Calculated properties

Q: What does r2SCAN give for RbCa2NpO6 in R3?
A: The calculated least direct gap with spin-orbit coupling is 1.31 eV.

Q: What does r²SCAN+rVV10 shifted to the HSE06 gap give for NaSrNpBr6 in P-31c?
A: The refractive index at 589 nm (across c) is 1.77 and the refractive index at 589 nm (along c) is 1.75.

Task: estimate the r2SCAN result for U2Cu4As5 in I4/mmm.
Answer: mean Bader basin volume (U) 20.3 Å³, mean Bader basin volume (Cu) 12.8 Å³ and mean Bader basin volume (As) 21.0 Å³

Q: What does r²SCAN+rVV10 give for K3H2I3 in C2/m?
A: The energy of formation is -1.23 eV per atom.